Computed values

At the PET-MAD-S 1.6 (machine-learned potential) level, Al3GaBAs5 (space group R3m) (+1.5% biaxial strain in the (0001) plane, other dimensions held) (remark: without LO-TO splitting) shows a highest zone-center phonon frequency of 610 cm-1. At the PET-OMat-S (machine-learned potential) level, TiTaCN (space group Pmm2) (remark: without LO-TO splitting) shows a highest zone-center phonon frequency of 595 cm-1.